Computed values

rev-vdW-DF2 predicts that the reaction SiH2N(CH3)2* → N(CH3)2* + SiH2* on Si-terminated tetragonal MoSi2(112) has a N-Si distance in the transition state (breaking bond) of 2.41 Å, a magnitude of the transition state's imaginary frequency (rigid slab) of 86 cm-1, a net Bader charge on the adsorbate in the transition state of -0.45 e and a zero-point correction to the forward barrier of -0.04 eV.